sodium silver selenide (NaAgSe) (P4/nmm), 1 + 1 superlattice by PBEsol+D3(BJ) (remark: doubtful: the gap is so narrow that the bands may be inverted) => mean electron effective mass 0.06 electron masses
Al2Ga2N2PAs (Pm), 1 + 1 superlattice by revPBE+D3(BJ) => calculated band gap 0.00 eV
CsSnClBr2 (Pmmm) by PBEsol (remark: doubtful) => mean electron effective mass 0.96 electron masses
Cd2STe (P3m1) by PBE => formation energy -0.50 eV per atom